Calculated properties

Compound  Symmetry  Theory  Result
Ca₂Au₆Ge₃  #189  r²SCAN  mean Bader atomic volume of calcium 14.2 Å^3; mean Bader atomic volume of gold 24.3 Å^3; mean Bader atomic volume of germanium 17.8 Å^3
BaCa₂F₇  #12  HSE06  calculated minimum direct band gap 1.48 eV
CoRuSb₆  #12  r²SCAN  calculated band gap in the presence of spin-orbit coupling 0.00 eV
Ti₅Ga₃S  #193  r²SCAN  shear elastic modulus 93.0 GPa; Young's modulus (Y) 225 GPa; Poisson ratio 0.21; volumetric mass density 5.62 g/cm³; incompressibility K 129 GPa; elastic anisotropy index Aᵁ 0.03